Simulation summary

PdNi3B2 (Fmm2, #42), uniaxial strain ε = +2% along [100] / HSE06 / density of states N(E) averaged over approximately E_F ± 0.2 eV: 0.343 states/eV per atom
Pt2AgNiSi4 (Pm), -1.5% biaxial strain in the (001) plane / BLYP / density of states N(E) averaged over approximately E_F ± 0.2 eV: 0.316 states/eV per atom
UPd2Sn3 (P6/mmm, #191) / r2SCAN (remark: not the ground state) / density of states N(E) averaged over approximately E_F ± 0.2 eV: 0.872 states/eV per atom / electron spin polarization in an energy window around E_F: 56.04 % / maximum spin magnetic moment on a single atom: 2.940 μ_B
Mn3NP (Cmcm, #63) / r2SCAN / density of states N(E) averaged over approximately E_F ± 0.2 eV: 0.548 states/eV per atom / electron spin polarization in an energy window around E_F: 16.32 % / maximum spin magnetic moment on a single atom: 2.836 μ_B
BaMg2AgSi (I4mm, #107) / optPBE-vdW / density of states N(E) averaged over approximately E_F ± 0.2 eV: 0.450 states/eV per atom
Fe2Al (P-3m1) / LDA / density of states N(E) averaged over approximately E_F ± 0.2 eV: 0.749 states/eV per atom / average Fermi velocity: 3.586 10⁵ m/s / electron spin polarization in an energy window around E_F: 1.59 % / maximum spin magnetic moment on a single atom: 1.858 μ_B / G_VRH: 88.52 GPa / Hill-averaged Young's modulus: 228.8 GPa
ZrTi2NiSi4 (Pm, #6), -3.6% biaxial strain parallel to (001) / WC / density of states N(E) averaged over approximately E_F ± 0.2 eV: 0.570 states/eV per atom
Ag7Al (I4/mmm) / LDA / density of states N(E) averaged over approximately E_F ± 0.2 eV: 0.283 states/eV per atom
NbNi7 (Fm-3m) / OFR2 / density of states N(E) averaged over approximately E_F ± 0.2 eV: 1.132 states/eV per atom / electron spin polarization in an energy window around E_F: -43.01 % / maximum spin magnetic moment on a single atom: 0.712 μ_B
SnBiS (C2/m, #12) / r2SCAN / density of states N(E) averaged over approximately E_F ± 0.2 eV: 0.215 states/eV per atom
ZrSnSe4, two-dimensional crystal / PBEsol / density of states N(E) averaged over approximately E_F ± 0.2 eV: 0.206 states/eV per atom
lanthanum hexaboride (Pm-3m, #221) / r2SCAN / density of states N(E) averaged over approximately E_F ± 0.2 eV: 0.124 states/eV per atom / G_VRH: 139.9 GPa / Hill-averaged Young's modulus: 333.5 GPa / elastic stiffness c11: 493.3 GPa / elastic stiffness c12: 23.73 GPa / elastic stiffness c44: 97.63 GPa [experiment: Young's modulus 479 GPa (CaB6 type), C11 474 GPa (single crystal, 200 K, ultrasonic), C12 18 GPa (single crystal, 200 K, ultrasonic), C44 84 GPa (single crystal, 200 K, ultrasonic)]